{"formula": "free-standing α-Ga2O3(11-20) slab (corundum, R-3c) with 4 cation layers", "case": "hkl relative to a 5.0 Å × 5.0 Å × 13.4 Å cell, unpassivated", "xc": "r2SCAN on r2SCAN+rVV10 geometries", "remark": "not checked against measurements", "vacuum-level difference ΔE_vac between the two sides (absolute value) [eV]": 0.00}
{"formula": "amorphous In-Ga-Zn oxide (In:Ga:Zn = 5:1:3)", "case": "O atom (bonded to 2 In and 2 Zn at 2.01 to 2.18 Å), defect-free, quenched sample 5", "xc": "r2SCAN with semicore states", "remark": "such values missed their lab check; a learned potential made the glass", "¹⁷O quadrupole coupling constant (C_Q) [MHz]": 1.87}
{"formula": "solid C4HF10Sb (SMILES FC(F)(F)[C](F)(F)[SbH][C](F)(F)C(F)(F)F)", "case": "molecular crystal, space group P21/c, 4 formula units per primitive cell, an ordered model of a disordered crystal", "xc": "r2SCAN+rVV10//rev-vdW-DF2", "remark": "the same calculation in rev-vdW-DF2 missed its lab check on differences between like compounds; melting and decomposition are ignored", "log10(p_vap/Pa) at -100 °C": -5.9, "log10(p_vap/Pa) at -50 °C": -1.0, "log10(p_vap/Pa) at 0 °C": 2.0, "log10(p_vap/Pa) at 25 °C": 3.1, "sublimation temperature T_sub at a vapour pressure of 1 mmHg [K]": 276}
{"formula": "cyclo-C(CH3)CH2CH2CH2CH2 adsorbed on Ir(100)", "xc": "RPBE//rev-vdW-DF2", "remark": "the same calculation in rev-vdW-DF2 missed its lab check", "formation energy w.r.t. CH4(g) + H2(g) [eV]": 5.79}